{"compound": "5-layer stack of WSe2 in AbA BcB CaC AbA BaB stacking", "system": "site letters run upward through the stack, cations lowercase and anions uppercase", "method": "r2SCAN+rVV10", "lattice constant a (taken from the isolated layer and kept fixed) [angstrom]": 3.303}
{"compound": "zinc blende AlAs", "space_group": "No. 216", "system": "La-on-Al substitution (LaAl), best-case growth conditions for incorporation, μ_La = -3.61 eV and μ_Al = -1.22 eV with the elemental standard states as zero", "method": "r2SCAN with HSE06 band edges", "remark": "not converged with the cell's size; not checked against measurements", "defect formation energy at the valence band maximum (q = +2) [eV]": 2.33, "defect formation energy at the valence band maximum (q = +1) [eV]": 2.29, "defect formation energy at the valence band maximum (q = 0) [eV]": 2.67, "defect formation energy at mid-gap [eV]": 2.67}